First-principles data

PBEsol run on orthorhombic AgNbWAl9 (space group No. 42) finished: mass density = 5.549 g/cm3, mean nearest-neighbour distance = 2.707 Å, unit-cell edge length a = 5.493 Å, cell parameter along the b axis = 8.322 Å, lattice constant c = 16.43 Å, mean distance between the silver site and the 12 closest atoms = 2.820 Å
PET-OMat-S+D3(BJ) (machine-learned potential) run on monoclinic MgCu2GeTeSe3 (space group No. 8) (remark: without LO-TO splitting) finished: top zone-centre optical mode = 291 1/cm